DFT results

triclinic Na₁₂Ce₇O₂₁ (P1) was studied in DFT (r2SCAN), where its bulk modulus equals 62 GPa.

ZrTiRh6 (P63/mmc) was studied in DFT (r2SCAN), where its bulk modulus equals 238 GPa.

orthorhombic Sc₂SrS₄ (Pnma) was studied in r²SCAN+rVV10, where its bulk modulus equals 78 GPa.

Within r²SCAN+U, monoclinic V₃ScO₉ (C2/m) is found to have a bulk modulus of 68 GPa.

tetragonal Ir₄ThCsGe₄ (P4/nmm) was studied in DFT-PBEsol, where its bulk modulus equals 59 GPa.

orthorhombic ZrHf₂N₄ (Cmcm) was studied in DFT (r2SCAN), where its bulk modulus equals 246 GPa.

monoclinic Ba₂Si₃O₈ (P2₁/c) was studied in DFT (r2SCAN), where its bulk modulus equals 64 GPa.

Within DFT (r2SCAN), rhombohedral AuGeP (R3m) is found to have a bulk modulus of 77 GPa.

Within DFT (r2SCAN), rhombohedral TaBa₃NaO₆ (R-3c) is found to have a bulk modulus of 93 GPa.

monoclinic Al₂Mn₄Bi₂PbCaO₁₆ (Pm) was studied in r²SCAN+rVV10, where its bulk modulus equals 112 GPa.

Within DFT (r2SCAN), rhombohedral V₄HfO₁₂ (R-3) is found to have a bulk modulus of 35 GPa.

orthorhombic Ni₂TaTeSe (Pnma) was studied in r²SCAN+rVV10, where its bulk modulus equals 56 GPa.